DFT results

trigonal Al₆Te₂Se₃S (P3m1), ε_biax = +1% in the (0001) plane; PET-OMAD-S+D3(BJ) (machine-learned potential); E_strain 1.632 meV/atom; ⟨σ∥⟩ (tension positive) 1.022 GPa
Au2CdSiTe4 (I-42m); r2SCAN meta-GGA (remark: without LO-TO splitting); maximum zone-center phonon frequency (no LO-TO splitting) 330 cm⁻¹